Calculated properties

At the PBEsol on HSE06 geometries level, Ga on Al's site next to interstitial H in α-Al2O3 (space group R-3c) (charge 0, spin 1/2, about C3 symmetry, nucleus: Ga with 1 H at 1.86 Å and 6 O at 1.93 to 2.05 Å, part of the defect, 1.86 Å from the atom with the most spin) (remark: this charge is never the stable one) shows a CQ(⁶⁹Ga) of -0.90 MHz and a net unpaired spin inside the atomic Voronoi polyhedron of 0.011 electrons.

At the r2SCAN ΔSCF on r2SCAN+rVV10 geometries level, a C atom (bonded to 3 H and C) of intact adsorbed EtOH on chlorinated rutile TiO2(110), with 2.6 terminal Cl and 2.6 bridging Cl per nm² (adsorption density 0.87 nm⁻²) (remark: its lab check passed, but had no case like this) shows a C 1s binding energy (referenced to the vacuum level of the adsorbate-free surface, calibrated to one measured line) of 290.81 eV.

According to r2SCAN + T-matrix and Boltzmann transport, a Mg_i center in AlN (uncharged defects at 1E20/cm3, 300 K, relaxation-time approx.) (remark: this method missed its lab check) has a frequency below which phonons contribute 50% of κL of 2.6 THz and a Λph at 50% cumulative κph of 940 nm.

At the HSE06 ΔSCF on r2SCAN+rVV10 geometries level, a surface Zn atom (bonded to 3 O, and to N of the adsorbate; 1.2 Å below the adsorbate-free surface's top heavy atom; one of 2 alike) beside intact adsorbed SiMe2(NMe2)2 on hydroxylated wurtzite ZnO(0001), with 5.6 bridging OH per nm² (coverage 0.92 per nm²) (remark: its lab check passed, but had no case like this; the slab has an unscreened polarization field; the slab's own field lowers the top's lines by roughly 0.2 eV against the substrate's; its calibration, in a metal, may not carry over; a bond of the surface opens) shows a Zn 2p3/2 binding energy (referenced to the vacuum level of the adsorbate-free surface, calibrated to one measured line) of 1024.30 eV.

According to PBE0-D3(BJ)//ωB97X-D3(BJ), the gas-phase reaction Ru(C2H5)Cp(CO)2 + Si(OH)(OSiH3)3 → Ru(C2H5)(OH)(CO)2 + Si(OSiH3)3(cyclo[CHCHCHCHCH]) (second reactant: a molecular model of a lone silanol; surface modeled: silica) (remark: not checked against measurements) has a molar reaction enthalpy ΔrH at T = 298 K of 256.7 kJ mol⁻¹.

At the rev-vdW-DF2 level, the reaction H2* → 2 H* on Si-terminated IrSi(011) (axes b < a < c) precovered with 12.7 H per nm² (lateral cell area: 1.57 nm²) (remark: this method missed its lab check on clean surfaces' barriers; DFT didn't follow the whole path) shows a reaction barrier measured from the adsorbed reactant of 0.16 eV, an activation energy of the reverse reaction from the separately adsorbed products of 0.62 eV and a transition-state level on the energy profile, with the gas-phase reactant as zero of 0.10 eV.

At the TASK on r2SCAN+rVV10 geometries level, 2H-MoSe2 (P63/mmc) with Sb on 6.25% of the Se sites (2.0×10²¹ cm⁻³) (bulk layered crystal, periodic array of neutral dopants, at the undoped r2SCAN+rVV10 lattice, no spin-orbit coupling) (remark: not checked against measurements; the sampled k-points may miss some valleys) shows a VBM position above EF in the charged, jellium-compensated undoped cell with the same hole count of 0.479 eV.

At the r2SCAN+rVV10 level, Hf(NMe2)4 adsorbed on Ge(111), with one H on each top Ge atom (intact molecule, surface coverage 0.80 nm^-2) (remark: not checked against measurements) shows an adsorption energy, defined as E(adsorbate/surface) − E(surface) − E(free adsorbate) of -0.60 eV.

At the DFT (r2SCAN) level, an extra O atom in amorphous Ni60Nb40 (in one cell, at the most stable site, with nearby atoms Nb 2.14, Nb 2.18, Nb 2.25, Nb 2.26, Nb 2.26, Nb 2.72 Å away) (remark: a most stable site has a host atom moved to another place, and a lower one may have been missed; a learned potential made the glass) shows a lowest of the three normal-mode frequencies of oxygen in a rigid host of 293 cm-1, a ν2 of O (fixed host, ν1 ≤ ν2 ≤ ν3) of 336 cm-1 and a highest of the three local vibrational mode (LVM) frequencies of O in the frozen host of 382 cm-1.

According to DFT (r2SCAN), Pt diffusion along the Σ5 (210)[001] symmetric tilt grain boundary in fcc Ir (remark: this method missed its lab check) has a Pt_Ir–V_Ir pair migration barrier along [001] of 1.79 eV, a Pt_Ir–V_Ir pair migration barrier along [1-20] of 1.93 eV, a Pt interstitial(cy) migration barrier along [001] of 1.56 eV and a Pt interstitial(cy) migration barrier along [1-20] of 2.09 eV.

At the r2SCAN+rVV10 level, the reaction Ge-Ge + HF → Ge-F + H-Ge of one molecule with one Ge-Ge bond in vitreous GeSe (at one 2.62 Å bond picked for a low transition state, with the attacked Ge bonded to 2 Se and 2 Ge, and the leaving Ge to 1 Se and 2 Ge at angles of 81° and 101° to the bond, with the molecule beside it, before it reacts) (remark: a learned potential made the glass) shows a separation between the attacked Ge and the departing Ge of 2.63 Å, an internuclear distance r between the attacked germanium and the fluorine of the attacking molecule of 2.62 Å, a distance between the F of the molecule and the transferred H of 1.01 Å and a Ge(leaving)–H(transferred) distance of 3.39 Å.

According to DFT (r2SCAN), a Ga atom (bonded to 4 O; 3.74 Å from the defect) at an O vacancy holding two H (charge 0; as two H on metals; the missing O was bonded to 1 Ga and 2 Zn; nearest metals Ga at 1.8 Å, Zn at 2.0 Å, Zn at 2.1 Å, Zn at 2.8 Å and Zn at 3.7 Å) in gallium zinc oxide (amorphous, 1 Ga per 1 Zn) (remark: not checked against measurements; a learned potential made the glass; with the core hole its sign may differ) has an initial-state Ga 1s core-level binding energy shift relative to the Ga average in the defect-free film of -0.29 eV and a Ga 1s BE shift (initial state only, same atom, defective minus pristine) of 0.02 eV.

At the rev-vdW-DF2 with HSE06 band edges level, a Ta_Si center in ZrSiO4 (space group #141) (chemical potentials referenced to the elemental phases) (remark: not converged with the cell's size; not checked against measurements) shows an energy of defect formation with the Fermi level at the gap centre of 1.73 eV and a defect charge state q (EF at midgap) of 1 e.

At the DFT (PBEsol) level, AlN in the flat-layer P6_3/mmc-type hexagonal structure (planarity imposed), with Ca on 8.33% and Hf on 8.33% of cation sites (film constrained in plane to the (0001) net of the wurtzite phase, equibiaxial strain +2%, alloy modeled by one Al40Ca4Hf4N48 SQS) (remark: not checked against measurements) shows a unit-cell edge length a of 3.275 Å and a c of 4.427 Å.

At the hybrid DFT (HSE06) level, Sr on Hf's site next to Ta on Hf's site in HfZrO4 (space group Pc) (polar orthorhombic phase, Hf and Zr in alternate (001) planes, charge -2, spin 1/2, about C1 symmetry, nucleus: O with 1 Ta at 2.13 Å, 2 Zr at 2.17 to 2.20 Å and 1 Hf at 2.24 Å, 2.13 Å from the atom with the most spin) shows a ¹⁷O A-tensor eigenvalue of smallest magnitude of 4.27 MHz, a ¹⁷O A-tensor eigenvalue of intermediate magnitude of 5.33 MHz, a ¹⁷O principal hyperfine coupling constant (largest in magnitude) of -6.63 MHz and a core-polarisation term of the isotropic ¹⁷O HFCC of 1.58 MHz.

At the DD-PBE0 on HSE06 geometries level, an Au_Zr center in monoclinic ZrO2 (space group #14) (charge +2, spin 1/2, about C1 symmetry, nucleus: Zr with 7 O at 2.03 to 2.28 Å, 2.17 Å from the atom with the most spin) (remark: the isotropic part lacks core polarization) shows a b(⁹¹Zr) (axial hf coupling, A∥ = a + 2b) of -0.45 MHz.

According to optB88-vdW//rev-vdW-DF2, CHCCHCH(O)CC* → CHCCHCHO* + C2* on Rh(100) (remark: the same calculation in rev-vdW-DF2 missed its lab check; the saddle has no imaginary mode on a rigid slab) has a reaction barrier measured from the adsorbed reactant of 0.89 eV.

According to DD-PBE0 on HSE06 geometries, Zn on Ga's site next to Zn on Ga's site in β-Ga2O3 (space group C2/m) (charge -1, spin 1/2, on the Ga site with 4 O at a mean 1.84 Å and the Ga site with 4 O at a mean 1.84 Å, about Cs symmetry, nucleus: Ga with 6 O at 1.95 to 2.02 Å, 3.46 Å from the atom with the most spin) (remark: the isotropic part lacks core polarization) has a ⁶⁹Ga isotropic hyperfine coupling of -6.92 MHz and a b(⁶⁹Ga) (axial hf term, A∥ = a + 2b) of 0.43 MHz.

According to PBEsol ΔSCF on r2SCAN+rVV10 geometries, a C atom (in C3H9O5Si; bonded to 3 H and O; one of 3 alike) of the adsorbed product of the step O-SiMe(OMe)2* + O3 → O-Si(OMe)2(OOOMe)* (earlier: SiMe(OMe)3 binds at O-H and loses OMe as MeOH) on low-cristobalite SiO2 (101) facet terminated by single silanols at 4.9/nm² (adsorption density 0.61 nm⁻²) (remark: its lab check passed, but had no case like this; the product may have lower forms) has a C 1s binding energy (referenced to the vacuum level of the adsorbate-free surface, calibrated to one measured line) of 292.36 eV.

According to r2SCAN + one-dimensional multiphonon theory with HSE06 coupling, the H_i-S_O associate in m-HfO2 (O sublattice position coordinated by 3 Hf atoms, mean separation 2.08 Å, total spin magnetization 1 μB (charge state +2), 0 μB (charge state +1)) (remark: it has rearranged away from the named sites; one charge is never the lowest (negative U); the host also self-traps holes; such values missed their lab check badly, and real capture can be far faster) has a σp(T = 300 K) for direct multiphonon capture of a hole at a defect of charge +1 of 5.1e-18 cm².

According to LAK on r2SCAN geometries, an H atom (neighbours Ga at 1.66 Å (which has 4 O), In at 2.10 Å (6 O); nearest O at 2.53 and 2.60 Å) at an O vacancy holding one H (charge 0; as H on metal; the missing O was bonded to 2 In and 2 Ga; nearest metals Ga at 1.7 Å, Ga at 2.3 Å, In at 2.4 Å, In at 2.6 Å and Ga at 3.6 Å) in indium gallium oxide (amorphous, 1 In per 2 Ga) (remark: not checked against measurements; a learned potential made the glass; it may ionize in a larger cell; this form is never the stable one in HSE06) has a Fermi contact term of the ¹H hyperfine interaction of 8.5 MHz, a principal hyperfine parameter Aii of ¹H (smallest in magnitude) of 7.7 MHz, a principal value of A(¹H) with the second-largest magnitude of 7.8 MHz and a largest-magnitude principal value of the ¹H hyperfine tensor of 9.9 MHz.

At the hybrid DFT (HSE06) level, the Si_Ga-N_P associate in GaP (charge-state-specific ground-state geometry) (remark: not checked against measurements) shows a lowest eigenvalue of the elastic dipole tensor in charge state 0 (positive for lattice expansion) of -13.6 eV, a middle principal value of the elastic dipole tensor Pij at q = 0 (positive = expands the crystal) of -13.3 eV and an elastic dipole tensor, max. principal value (q = 0, > 0 for expansion) of -13.3 eV.

According to harmonic transition-state theory on rev-vdW-DF2, the reaction Ni(EtCp)* → Ni(cyclo[C(CHCH3)CHCHCHCH])* + H* on Al-terminated Ni2Al3(10-11) (remark: this method missed its lab check on barriers) has a log10(kf/s⁻¹) at 200 °C of 3.1, a log10(kf/s⁻¹) at 300 °C of 4.9, a log10(kf/s⁻¹) at 400 °C of 6.1 and a log10 of the reverse rate constant in s⁻¹ at 300 °C, per site at unit coverages of 2.8.

According to DD-PBE0 on HSE06 geometries, the Sn_C-Be_C associate in diamond (C) (charge -1, spin 1/2, about C3v symmetry, nucleus: C with 3 C at 1.52 Å, 1 Be at 1.62 Å and 1 Sn at 2.46 Å, 1.62 Å from the atom with the most spin, mean of 3 alike) has an isotropic ¹³C hyperfine coupling constant of 4.75 MHz, an axial component b of the carbon-13 hyperfine tensor (A∥ = a + 2b) of 6.80 MHz and a net unpaired spin inside the atomic Voronoi polyhedron of 0.059 electrons.